Calculated properties

| Compound | System | Theory | Remark | Result |
|---|---|---|---|---|
| Si–Ge bond cleavage in SiH(SiH3)2-GeH3 (a cluster model of SiGe) by OH⁻ in aqueous solution | associative pathway, 3 additional explicit waters, etchant concentration 1 mol/L | ωB97M-V/SMD//B3LYP-D4 | this method missed its lab check | electronic energy change on forming the reactant complex from the isolated reactants -22.1 kJ mol⁻¹; ΔE‡_el (separated reactants → TS1, Si-O bond formation) -14.3 kJ mol⁻¹; electronic energy of intermediate 1 (adduct) referenced to the infinitely separated reactants -41.1 kJ mol⁻¹; TS2 electronic energy (Si-Ge bond breaks, vs. free reactants) -10.4 kJ mol⁻¹; electronic energy of the bond-cleaved second intermediate (new substituent at the center) measured from the reactants at infinite separation -48.6 kJ mol⁻¹; electronic energy of the third transition state (hydrogen transfer) with respect to the separated reactants -15.7 kJ mol⁻¹ |
| the aqueous cleavage of the B-O bond of B(OH)F-OSi(OH)3 (a cluster model of borosilicate glass) by HF with H3O⁺ | 3 further explicit waters, etchant at 1 mol/L, its parts already together, associative path | ωB97M-V/SMD//B3LYP-D4 | this method missed its lab check | electronic energy change on forming the reactant complex from the isolated reactants -41.6 kJ mol⁻¹; electronic energy ΔE of transition state 1 (hydrogen transfer and B–F bond formation) referenced to the free reactants -33.4 kJ mol⁻¹; electronic energy of intermediate 1 (adduct) referenced to the infinitely separated reactants -78.9 kJ mol⁻¹; ΔE(TS2, H transfer) relative to separated reactants -56.6 kJ mol⁻¹; electronic energy of the second intermediate (adduct) relative to the isolated reactants -67.0 kJ mol⁻¹; electronic energy ΔE of the product complex referenced to the free reactants -84.6 kJ mol⁻¹ |
| Si-O bond-breaking step in the aqueous etch of Si(CH3)(OH)2-OSiH3 (low-k organosilicate glass cluster model) by two HF | 3 more waters included explicitly, 1 mol dm⁻³ etchant with its components already associated, proceeds associatively | ωB97M-V/SMD//B3LYP-D4 | this method missed its lab check | electronic energy change on forming the reactant complex from the isolated reactants -37.2 kJ mol⁻¹; ΔE‡_el (separated reactants → TS1, Si-F bond formation) 2.7 kJ mol⁻¹; electronic energy of intermediate 1 (adduct) referenced to the infinitely separated reactants -21.1 kJ mol⁻¹; relative electronic energy of TS2 (3 H transfers, separated reactants as zero) -9.2 kJ mol⁻¹; electronic energy of the second intermediate (adduct) relative to the isolated reactants -25.3 kJ mol⁻¹; electronic energy of TS3 (Si-O bond cleavage) relative to the separated reactants -22.7 kJ mol⁻¹ |
| wet-etch step in which aqueous HF2⁻ breaks the Ge-O bond of the SiGe oxide model GeF3-OSiH3 | associative pathway, 3 additional explicit waters, etchant concentration 1 mol/L | ωB97M-V/SMD//B3LYP-D4 | this method missed its lab check | electronic energy change on forming the reactant complex from the isolated reactants -24.3 kJ mol⁻¹; electronic energy of intermediate 1 (adduct) referenced to the infinitely separated reactants -122.9 kJ mol⁻¹; electronic energy of the second transition state relative to the separated reactants (Ge-F forms and H transfer) -112.4 kJ/mol; electronic energy of the second intermediate (adduct) relative to the isolated reactants -169.6 kJ mol⁻¹; electronic energy of the third transition state (hydrogen transfer) with respect to the separated reactants -160.5 kJ mol⁻¹; electronic energy change from the isolated reactants to intermediate 3 (adduct) -164.0 kJ mol⁻¹ |
| Si–Ge bond cleavage in SiH(GeH3)(OH)-GeH3 (a cluster model of SiGe) by HF2⁻ in aqueous solution | associative pathway, 3 additional explicit waters, etchant concentration 1 mol/L | ωB97M-V/SMD//B3LYP-D4 | this method missed its lab check | electronic energy change on forming the reactant complex from the isolated reactants -40.3 kJ mol⁻¹; ΔE‡_el (separated reactants → TS1, Si-F bond formation) -17.3 kJ mol⁻¹; electronic energy of intermediate 1 (adduct) referenced to the infinitely separated reactants -27.7 kJ mol⁻¹; TS2 electronic energy (Si-Ge bond breaks, vs. free reactants) -18.7 kJ mol⁻¹; electronic energy of the bond-cleaved second intermediate (new substituent at the center) measured from the reactants at infinite separation -20.1 kJ mol⁻¹; electronic energy at the third saddle point (forming Si···F bond) with the separated reactants taken as zero -11.9 kJ mol⁻¹ |
| the aqueous cleavage of the Ge-O bond of Ge(GeH3)3-OH (a cluster model of germanium) by F⁻ | 3 further explicit waters, etchant at 1 mol/L, associative path | ωB97M-V/SMD//B3LYP-D4 | this method missed its lab check | electronic energy change on forming the reactant complex from the isolated reactants -44.3 kJ mol⁻¹; Eel(adduct intermediate) − Eel(separated reactants) -21.1 kJ mol⁻¹; electronic energy of TS2 (Ge-O bond cleavage and H transfer) relative to the separated reactants 16.9 kJ mol⁻¹; electronic energy ΔE of the product complex referenced to the free reactants -9.8 kJ mol⁻¹ |
| the aqueous cleavage of the B-F bond of [B(OH)F2-F]⁻ by water (helped by HF) | 3 further explicit waters, etchant at 1 mol/L, dissociative path | ωB97M-V/SMD//B3LYP-D4 | this method missed its lab check | electronic energy change on forming the reactant complex from the isolated reactants -35.0 kJ mol⁻¹; electronic energy of the first transition state relative to the separated reactants (B-F breaks and H transfer) 23.3 kJ/mol; electronic energy of the intermediate relative to the separated reactants (with the bond broken and nothing in its place) 24.9 kJ/mol; electronic energy ΔE of the product complex referenced to the free reactants -8.5 kJ mol⁻¹ |
| aqueous Si-Si bond oxidation reaction SiH(SiH3)(OH)-SiH3 + H2O2 (cluster model of silicon) | concerted oxidation with 3 additional explicit waters, etchant concentration 1 mol L⁻¹ | ωB97M-V/SMD//B3LYP-D4 | this method missed its lab check | electronic energy change on forming the reactant complex from the isolated reactants -35.7 kJ mol⁻¹; electronic energy of the transition state relative to the separated reactants (2 Si-O bonds form, Si-Si breaks, O-O breaks and 2 H transfers) 53.4 kJ/mol; electronic energy ΔE of the product complex referenced to the free reactants -571.4 kJ mol⁻¹ |
| aqueous Si-N acid hydrolysis of Si(NHSiH3)2(NH2)-NHSiH3 (SiN cluster model) with H3O⁺ | associative pathway, 3 additional explicit waters, etchant concentration 1 mol/L | ωB97M-V/SMD//B3LYP-D4 | this method missed its lab check | electronic energy change on forming the reactant complex from the isolated reactants -83.7 kJ mol⁻¹; electronic energy of intermediate 1 (adduct) referenced to the infinitely separated reactants -82.0 kJ mol⁻¹; ΔE(TS2, H transfer) relative to separated reactants -66.1 kJ mol⁻¹; electronic energy of the second intermediate (adduct) relative to the isolated reactants -74.2 kJ mol⁻¹; electronic energy of the third transition state (hydrogen transfer) with respect to the separated reactants -72.0 kJ mol⁻¹; electronic energy change from the isolated reactants to intermediate 3 (adduct) -111.5 kJ mol⁻¹ |
| H3PO4-induced splitting of Y(OH)2(H2O)-OY(OH)2(H2O) (Y2O3 model cluster) at its Y–O bond under aqueous conditions | extra explicit waters: 3, etchant: 1 M, path: new group binds to the metal first | ωB97M-V/SMD//B3LYP-D4 | this method missed its lab check; includes the metal's uptake of water; the metal may hold too few waters; forms with a further bridge, which can be much lower, were left out | electronic energy change on forming the reactant complex from the isolated reactants -214.8 kJ mol⁻¹; Eel(INT1, bond intact, new non-water group on the metal) − Eel(separated reactants) -241.8 kJ mol⁻¹; ΔE(TS2, H transfer) relative to separated reactants -235.6 kJ mol⁻¹; second-intermediate electronic energy (bond not yet cleaved, incoming non-water group coordinated to the metal, zero at infinitely separated reactants) -251.1 kJ mol⁻¹; electronic energy at the third saddle point (forming Y···O bond) with the separated reactants taken as zero -236.2 kJ mol⁻¹; electronic energy of the third intermediate relative to the separated reactants (with the bond whole and a new group other than water on the metal) -241.6 kJ/mol |
| HF-induced splitting of Si(OH)3-NHBH2 (SiBN model cluster) at its Si–N bond under aqueous conditions | associative pathway, 3 additional explicit waters, etchant concentration 1 mol/L | ωB97M-V/SMD//B3LYP-D4 | this method missed its lab check | electronic energy change on forming the reactant complex from the isolated reactants -34.5 kJ mol⁻¹; electronic energy ΔE of transition state 1 (hydrogen transfer and Si–F bond formation) referenced to the free reactants -1.8 kJ mol⁻¹; Eel(adduct intermediate) − Eel(separated reactants) -31.3 kJ mol⁻¹; electronic energy of TS2 (Si-N bond cleavage and H transfer) relative to the separated reactants 10.7 kJ mol⁻¹; electronic energy ΔE of the product complex referenced to the free reactants -102.1 kJ mol⁻¹ |
| Si(SiH3)(OH)2-SiH3 + HO2⁻ (aqueous Si–Si cleavage, O–O bond retained, Si cluster model) | associative pathway, 3 additional explicit waters, etchant concentration 1 mol/L | ωB97M-V/SMD//B3LYP-D4 | this method missed its lab check | electronic energy change on forming the reactant complex from the isolated reactants -77.2 kJ mol⁻¹; ΔE‡_el (separated reactants → TS1, Si-O bond formation) -50.3 kJ mol⁻¹; Eel(adduct intermediate) − Eel(separated reactants) -70.7 kJ mol⁻¹; electronic energy of the second transition state relative to the separated reactants (Si-Si breaks and H transfer) -47.4 kJ/mol; electronic energy ΔE of the product complex referenced to the free reactants -165.2 kJ mol⁻¹ |
| reaction in water of the H2PO4⁻ anion with the silicon nitride model compound Si(NHSiH3)2(OH)-NHSiH3 to break the Si–N bond | associative pathway, 3 additional explicit waters, etchant concentration 1 mol/L | ωB97M-V/SMD//B3LYP-D4 | this method missed its lab check | electronic energy change on forming the reactant complex from the isolated reactants -48.1 kJ mol⁻¹; electronic energy ΔE of transition state 1 (hydrogen transfer and Si–O bond formation) referenced to the free reactants -10.4 kJ mol⁻¹; electronic energy of intermediate 1 (adduct) referenced to the infinitely separated reactants -49.8 kJ mol⁻¹; electronic energy of the second intermediate (adduct) relative to the isolated reactants -60.7 kJ mol⁻¹; TS2 electronic energy (Si-N bond breaks, vs. free reactants) -50.4 kJ mol⁻¹; electronic energy ΔE of the product complex referenced to the free reactants -91.2 kJ mol⁻¹ |
| aqueous cleavage of the Ge-S bond of Ge(OH)3-SGeH3 (a cluster model of sulfur-passivated germanium) by OH⁻ | associative pathway, 3 additional explicit waters, etchant concentration 1 mol/L | ωB97M-V/SMD//B3LYP-D4 | this method missed its lab check | electronic energy change on forming the reactant complex from the isolated reactants -86.0 kJ mol⁻¹; ΔE‡_el (separated reactants → TS1, Ge-O bond formation) -45.7 kJ mol⁻¹; Eel(adduct intermediate) − Eel(separated reactants) -92.7 kJ mol⁻¹; TS2 electronic energy (Ge-S bond breaks, vs. free reactants) -78.7 kJ mol⁻¹; electronic energy ΔE of the product complex referenced to the free reactants -95.1 kJ mol⁻¹ |
| aqueous Si-Si bond oxidation reaction SiHF2-SiH3 + H2O2 (cluster model of silicon) | multistep oxidation in 1 M etchant with 3 extra explicit solvent waters | ωB97M-V/SMD//B3LYP-D4 | this method missed its lab check | electronic energy change on forming the reactant complex from the isolated reactants -27.6 kJ mol⁻¹; electronic energy ΔE of transition state 1 (hydrogen transfer and Si–O bond formation) referenced to the free reactants -15.8 kJ mol⁻¹; Eel(adduct intermediate) − Eel(separated reactants) -22.4 kJ mol⁻¹; electronic energy of the second transition state relative to the separated reactants (Si-O forms, Si-Si breaks, O-O breaks and H transfer) 8.2 kJ/mol; electronic energy ΔE of the product complex referenced to the free reactants -589.5 kJ mol⁻¹ |
| the aqueous cleavage of the Si-N bond of Si(NH2)2(OH)-NHSiH3 (a cluster model of silicon nitride) by HF with acetic acid | 3 further explicit waters, etchant at 1 mol/L, its parts already together, associative path | ωB97M-V/SMD//B3LYP-D4 | this method missed its lab check | electronic energy change on forming the reactant complex from the isolated reactants -81.8 kJ mol⁻¹; ΔE‡_el (separated reactants → TS1, Si-F bond formation) -68.9 kJ mol⁻¹; electronic energy of intermediate 1 (adduct) referenced to the infinitely separated reactants -128.2 kJ mol⁻¹; ΔE(TS2, H transfer) relative to separated reactants -126.2 kJ mol⁻¹; electronic energy of the second intermediate (adduct) relative to the isolated reactants -150.3 kJ mol⁻¹; electronic energy at the third saddle point (forming Si···O bond) with the separated reactants taken as zero -113.9 kJ mol⁻¹ |